Simulation summary

Q: What does LAK give for Ge$_5$C$_3$ in Amm2, no. 38?
A: The formation energy is 0.94 eV per atom.

Q: What does PET-OMAD-S (machine-learned potential) give for SnSi$_9$ in R3m, no. 160?
A: The formation energy is 0.06 eV per atom.

Task: estimate the LDA result for In$_3$Ga$_2$P$_4$As in R3m, no. 160 (remark: doubtful: it includes the strain energy of another functional's geometry).
Answer: formation energy -0.24 eV per atom

Q: What does PBE give for BaAl$_2$HfO$_6$ in P4/mmm, no. 123?
A: The formation energy is -2.83 eV per atom.

Task: estimate the PBE result for Ta$_3$Zn in Pmm2, no. 25 (remark: doubtful: it includes the strain energy of another functional's geometry).
Answer: formation energy 0.19 eV per atom

Q: What does LDA give for Ta2CP in P63/mmc?
A: The formation energy is -0.87 eV per atom.

Q: What does BLYP give for VTaO$_4$ in Cmc2$_1$, no. 36 (remark: doubtful: it includes the strain energy of another functional's geometry)?
A: The formation energy is -2.68 eV per atom.

Task: estimate the PBE result for Zr$_2$Si$_3$C$_4$Ge in P3m1, no. 156 (remark: doubtful: it includes the strain energy of another functional's geometry).
Answer: formation energy -0.08 eV per atom